DFT (LDA) gives epsilon-HfH2 a DOS within ~0.4 eV of EF of 0.181 states/eV per atom. DFT (LDA) predicts that TaZrAg in Cmme has a DOS within ~0.2 eV of EF of 0.969 states/eV per atom. DFT-r2SCAN predicts that Ni4PdCr in F-43m (remark: not the ground state) has a crystallographic density Dx of 9.009 g/cc, an average nearest-neighbor distance ⟨dNN⟩ of 2.468 Å, a lattice parameter a of 6.618 Å and a Cr-site bond length averaged over the 16 nearest neighbours of 2.775 Å. r2SCAN+rVV10 predicts that AlGa4Sb5 in R3m has a hole eff. mass (directional harmonic avg.) of 0.079 m₀.